First-principles data

Calculations on ZrAgGa (P63/mmc) (on the lattice of ZrCuGa) with r²SCAN yield a mean distance to the nearest neighbour of 2.587 Å and a mean distance from the Ag site to its 3 nearest neighbours of 2.424 Å. Calculations on W2B (I4/mcm) (+5.4% shear strain between [001] and [100]) with r²SCAN yield a mean distance to the nearest neighbour of 2.337 Å, a shortest distance from B to its first shell of neighbours of 2.337 Å and a longest distance from B to its first shell of neighbours of 2.432 Å. With PBEsol, we obtain for NaSrSbCl6 (P312) (on the lattice of NaCaSbCl6) a mean distance to the nearest neighbour of 2.679 Å and a mean distance from the Sr site to its 6 nearest neighbours of 2.827 Å. With PBEsol, we obtain for Cu2RhCo4Ni (P4/mmm, #123) (same cell size and shape as Ir2RhCo4Ni) a mean distance to the nearest neighbour of 2.513 Å and a mean distance from the Cu site to its 12 nearest neighbours of 2.545 Å. With r²SCAN+rVV10, we obtain for Al4N2PSb (Cm, #8) (same cell size and shape as Ga4N2PSb) a mean distance to the nearest neighbour of 2.024 Å and a mean distance from the Al site to its first shell of neighbours of 2.018 Å. Calculations on ZnSiS (P3m1, #156) (same cell size and shape as HgSiS) with rev-vdW-DF2 yield a mean distance to the nearest neighbour of 2.508 Å and a mean distance from the Zn site to its 12 nearest neighbours of 3.364 Å. Calculations on Y2Al3 (Cmcm, #63) (same cell size and shape as Y2Ga3) with r²SCAN yield a mean distance to the nearest neighbour of 2.705 Å and a mean distance from the Al site to its first shell of neighbours of 2.454 Å. Calculations on Fe3Pt2Pd (P4/mmm, #123) (120° spiral magnetic order) with PBEsol yield a mean distance to the nearest neighbour of 2.652 Å. With PBEsol, we obtain for Ba2Au4Sn2SeS5Te2 (P1, #1) (same cell size and shape as Ba2Ag4Sn2SeS5Te2) a mean distance to the nearest neighbour of 2.524 Å and a mean distance from the Au site to its first shell of neighbours of 2.710 Å. Calculations on titanium tritelluride (P4/mmm, #123) (same cell size and shape as SnTe3) with r²SCAN yield a mean distance to the nearest neighbour of 3.166 Å and a mean distance from the Ti site to its 6 nearest neighbours of 3.186 Å. Calculations on güggenite (MgCu2O3) (sheared by +4.5% between the [100] and [001] axes) with r²SCAN yield a mean distance to the nearest neighbour of 1.933 Å, a shortest distance from O to its first shell of neighbours of 1.903 Å and a longest distance from O to its first shell of neighbours of 2.144 Å. With PBEsol, we obtain for CrAu3 (Pm-3m, #221) (up-up-down magnetic order) a mean distance to the nearest neighbour of 2.858 Å. Calculations on In3Al2Sb3As2 (Cm) (+2% biaxial strain in the (001) plane, other dimensions held) with HSE06 yield a mean distance to the nearest neighbour of 2.621 Å, a shortest distance from In to its first shell of neighbours of 2.687 Å and a longest distance from In to its first shell of neighbours of 2.866 Å. With r²SCAN, we obtain for Ti3Nb2Ru3 (Cmmm, #65) (sheared by +3% between the [010] and [100] axes) a mean distance to the nearest neighbour of 2.649 Å, a shortest distance from Ru to its first shell of neighbours of 2.646 Å and a longest distance from Ru to its first shell of neighbours of 2.746 Å. With HSE06, we obtain for ilmenite lithium niobate (sheared by +5.4% between the [1-100] and [0001] axes) a mean distance to the nearest neighbour of 1.920 Å, a shortest distance from Nb to its first shell of neighbours of 1.871 Å and a longest distance from Nb to its first shell of neighbours of 2.126 Å. With r²SCAN, we obtain for Fe2Co5Ni3 (P3m1, #156) (same cell size and shape as Ru2Co5Ni3) a mean distance to the nearest neighbour of 2.490 Å and a mean distance from the Fe site to its 12 nearest neighbours of 2.554 Å. With r²SCAN, we obtain for ZrNiGa (P-62m, #189) (same cell size and shape as TiNiGa) a mean distance to the nearest neighbour of 2.468 Å and a mean distance from the Zr site to its 13 nearest neighbours of 2.786 Å. Calculations on CuAgCdSiSe2Te2 (P1, #1) (same cell size and shape as CuAgCdGeSe2Te2) with r²SCAN yield a mean distance to the nearest neighbour of 2.492 Å and a mean distance from the Si site to its 4 nearest neighbours of 2.440 Å. With PBEsol, we obtain for ScTlF6 (R-3, #148) (same cell size and shape as InTlF6) a mean distance to the nearest neighbour of 2.037 Å and a mean distance from the Sc site to its 6 nearest neighbours of 2.018 Å. Calculations on layered perovskite Rb2NiF4 (120° spiral magnetic order) with PBEsol yield a mean distance to the nearest neighbour of 2.243 Å. With PBEsol, we obtain for FeNi3 (I4/mmm, #139) (same cell size and shape as FePd3) a mean distance to the nearest neighbour of 2.701 Å and a mean distance from the Ni site to its 12 nearest neighbours of 2.703 Å. With PBEsol, we obtain for ytterbium dodecaboride (Fm-3m, #225) (same cell size and shape as PuB12) a mean distance to the nearest neighbour of 1.784 Å and a mean distance from the Yb site to its 24 nearest neighbours of 2.757 Å. With r²SCAN+rVV10, we obtain for Pt2TaS6 (C2/m) (on the lattice of Zr2TaS6) a mean distance to the nearest neighbour of 2.422 Å and a mean distance from the Pt site to its 6 nearest neighbours of 2.417 Å. Calculations on RhCuSn3 (I4mm, #107) (same cell size and shape as RhCuAl3) with r²SCAN yield a mean distance to the nearest neighbour of 2.578 Å and a mean distance from the Sn site to its 10 nearest neighbours of 2.663 Å.